First-principles data

At the transition-state theory on rev-vdW-DF2//r2SCAN+rVV10 level, the reaction SiCl3* + H* → SiCl2* + HCl(g) (elimination from an adsorbed fragment; the group's Cl leaves with the other site's H, and its Si atom bonds to that site) at neighbouring atoms of two dimers in one row (Ge-SiCl3 and Ge-H) on Ge(001)-(2×1):H surface, apart from the reacting sites (surface cell area 2.56 nm²) (remark: not checked against measurements) shows a log10 of the rate constant in s⁻¹ at 300 °C of -7.0, a log10 of the rate constant in s⁻¹ at 400 °C of -3.9 and a log10 of the rate constant in s⁻¹ at 500 °C of -1.6.

According to a collision-limit estimate on CCSD(T)//PBE0-D3(BJ), the gas-phase reaction In(SiH3)Cl2 → In(SiH3)Cl + Cl (remark: not checked against measurements) has a log10 of an upper bound on the high-pressure rate constant in s⁻¹ at 200 °C of -24.3, a log10 of an upper bound on the high-pressure rate constant in s⁻¹ at 300 °C of -17.1 and a log10 of an upper bound on the high-pressure rate constant in s⁻¹ at 400 °C of -12.0.